Computed values

When the aqueous cleavage of the Sn-O bond of Sn(OH)3-OZn(OH)(H2O)2 (a cluster model of an oxide of In, Ga, Zn or Sn, such as IGZO or ITO) by HCl (explicit solvation by 3 extra waters, 1 molar etchant in preassociated form, bond from metal to entering group formed first) is calculated with ωB97M-V/C-PCM//B3LYP-D4 (remark: this method missed its lab check; the change with temperature is unreliable; the metal has fewer neighbors than in many solids, so may react far more easily than its film; the metal may hold too few waters; ωB97M-V's barriers on metals are below measured ones; forms with a further bridge, which can be much lower, were left out), the log10 of the reaction rate per bond in 1/s from the Eyring equation at 80 °C with the preassociated etchant complex at 1 M is 3.2.